1. CaNi₂GeP (I4mm): r²SCAN mean Bader effective charge QB of Ca 1.39 e, mean Bader effective charge QB of Ni -0.13 e, mean Bader effective charge QB of Ge -0.29 e, mean Bader effective charge QB of P -0.84 e
2. Y₂Cu₃Ga₅ (P-4m2): r²SCAN bulk modulus B 98 GPa
3. Y₄CoSn (C2/c): r²SCAN main component Vzz of the EFG tensor at Co -0.95 ×10²¹ V/m², Co quadrupolar asymmetry parameter ηQ 0.49, magnitude of CQ(Co) 9.66 MHz, maximum cobalt nuclear quadrupole resonance (NQR) frequency 2.02 MHz, main component Vzz of the EFG tensor at Sn 12.5 ×10²¹ V/m², Sn quadrupolar asymmetry parameter ηQ 0.06
4. ZrO2 (Pnma): r²SCAN elastic stiffness constant C11 264 GPa, elastic stiffness constant C12 125 GPa, elastic stiffness constant C13 119 GPa, elastic stiffness constant C22 304 GPa, elastic stiffness constant C23 77.0 GPa, elastic stiffness constant C33 305 GPa
5. Mg3Cu4Ge4 (Immm): r²SCAN plasma frequency 5.01 eV, rms Fermi velocity ⟨v_F²⟩^(1/2) 7.36 ×10⁵ m/s, ρ0 × λ 15.1 ×10⁻¹⁶ Ω m², minimum unscreened plasma frequency 4.06 eV, maximum Drude plasma frequency 6.18 eV, best-axis ρλ 10.7 ×10⁻¹⁶ Ω m²
6. C₈H₂₄FeN₂Se₁₀Sn₄ (I-4): r²SCAN+rVV10 bulk modulus B 15 GPa
7. Pd₂Au₅In₄ (P2/m): r²SCAN reflectance (λ = 450 nm) 64 %, reflectance (λ = 550 nm) 74 %, reflectance (λ = 633 nm) 78 %, reflectance (λ = 650 nm) 78 %
8. PtCu₆Zn₂ (C2/m): r²SCAN main component Vzz of the EFG tensor at Zn 2.23 ×10²¹ V/m², Zn quadrupolar asymmetry parameter ηQ 0.11, magnitude of CQ(Zn) 6.58 MHz, maximum zinc nuclear quadrupole resonance (NQR) frequency 1.97 MHz
9. La3Sb2As (Immm): r²SCAN+rVV10 D(EF) 0.067 per eV per atom
10. KTlTiF₆ (P312): r²SCAN shifted to the HSE06 gap photon energy at which the direct absorption coefficient reaches 1 μm⁻¹ 5.41 eV, calculated offset of the absorption onset above the band gap 0.14 eV, photon energy at which the direct absorption coefficient reaches 10 μm⁻¹ 5.60 eV, direct absorption coefficient at 589 nm 0.00 per μm, ideal PCE at 0.5 μm absorber thickness (direct transitions only) 0.0 %
11. Ba₂LaSe₃ (P-3m1): r²SCAN+rVV10 shortest La–Se bond length 3.09 Å, shortest Ba–Se bond length 3.24 Å
12. ordered In₀.₅Al₀.₅S (C2/m): r²SCAN with spin–orbit coupling electronic band gap at the r2SCAN+SOC level 1.71 eV
13. Sr₂MnMoN₄ (Pmmn): r²SCAN formation energy from the elements -0.94 eV per atom
14. Ca₂CuO₂F₂ (I4/mmm): r²SCAN+U main component Vzz of the EFG tensor at F 0.39 ×10²¹ V/m², F quadrupolar asymmetry parameter ηQ 0.00
15. ordered Hg₀.₂₅Zn₀.₇₅S (Pmn2₁): GW (G₀W₀@r²SCAN) calculated energy band gap 2.65 eV
16. CeMg₃ (Fm-3m): r²SCAN mean atoms-in-molecules (AIM) basin volume for Ce 31.2 Å3, mean atoms-in-molecules (AIM) basin volume for Mg 23.7 Å3
17. La2FeAgC (P4/mmm): r²SCAN silver 4d occupation number per atom 9.7, silver 4d band centre (filled states only, Fermi level at zero) -5.16 eV, carbon 2p occupation number per atom 3.4, carbon 2p band centre (filled states only, Fermi level at zero) -2.62 eV
18. FeTi₃S₆ (P-31c): HSE calculated lowest direct bandgap 1.07 eV
19. CaZrNi₁₀ (Pmmm): r²SCAN magnitude of CQ(Zr) 39.0 MHz, maximum zirconium nuclear quadrupole resonance (NQR) frequency 11.7 MHz
20. Fr₂MnCl₅ (I4mm): r²SCAN+U+rVV10 average volume per atom 34.2 Å³ per atom
21. PbSeBr₆ (R-3): HSE calculated lowest direct bandgap 1.91 eV, calculated Eg^SOC 1.50 eV, calculated direct gap Eg,dir with spin-orbit coupling included 1.50 eV
22. PdCu5 (C2/m): r²SCAN interband contribution to ε2 at 0.5 eV 36, interband contribution to ε2 at 0.75 eV 31, interband contribution to ε2 at 1 eV 15, interband contribution to ε2 at 1.25 eV 12, interband contribution to ε2 at 1.5 eV 14, interband contribution to ε2 at 2 eV 13
23. Sc₃AsTe (P2₁/m): r²SCAN Sc-3d N(EF) per eV per Sc atom 0.79, As-4s N(EF) per eV per As atom 0.003, As-4p N(EF) per eV per As atom 0.043, Te-5s N(EF) per eV per Te atom 0.004, Te-5p N(EF) per eV per Te atom 0.039
24. Sr2Ag3In6 (P-62m): r²SCAN unscreened Drude plasma frequency ħω_p 3.53 eV, minimum unscreened plasma energy over polarizations 2.81 eV, lowest volume plasmon energy Ep 10.70 eV, −Re(ε)/Im(ε) at a wavelength of 633 nm 0.36, αs (opaque sample) 35 %, visible light transmittance of a 10 nm film 24 %
25. NbFeGe (P4/nmm): r²SCAN reflectance (λ = 450 nm) 50 %, reflectance (λ = 550 nm) 55 %, reflectance (λ = 633 nm) 55 %, reflectance (λ = 650 nm) 55 %
26. Na2Nb3F9 (C2/m): r²SCAN formation energy from the elements -2.96 eV per atom
27. Sc₃HfZr₄ (Pmm2): r²SCAN D(EF) 1.10 per eV per atom
28. Nb₆Mo₅Ru (Immm): r²SCAN reflectance (λ = 450 nm) 56 %, reflectance (λ = 550 nm) 59 %, reflectance (λ = 633 nm) 62 %, reflectance (λ = 650 nm) 62 %
29. BaCoCm₂S₅ (I4/mcm): r²SCAN shifted to the HSE06 gap calculated offset of the absorption onset above the band gap 0.33 eV, photon energy at which the direct absorption coefficient reaches 10 μm⁻¹ 2.49 eV, direct absorption coefficient at 589 nm 0.024 per μm, ideal PCE at 0.5 μm absorber thickness (direct transitions only) 14.7 %
30. MgPtAuZn (F-43m): r²SCAN position of the reflectivity dip 500 nm, R_min at the reflectivity dip 52 %
31. K₃Ba₂PaO₆ (C2/m): r²SCAN me* along b 5.5 m_0, effective mass mn* for electrons 3° away from the a axis 5.6 m_0, electron effective mass along a direction 3° from the reciprocal axis c* 14 m_0
32. ScHf₂Ru₃ (P4/mmm): r²SCAN reflectance (λ = 450 nm) 43 %, reflectance (λ = 550 nm) 48 %, reflectance (λ = 633 nm) 54 %, reflectance (λ = 650 nm) 54 %